First-principles data

A S-for-Br substitution in tetragonal potassium bromoplatinite in #123 (1 in every 16 substituted) was studied in DFT-HSE06, where its cell length a equals 7.494 Å, its lattice constant c equals 4.387 Å, its average nearest-neighbor distance at the doped site equals 2.209 Å and its relative variation of the volume per atom equals -0.352 %.
tetragonal TaNb₄ in #87 was studied in HSE03, where its computed bandgap equals 0.00 eV.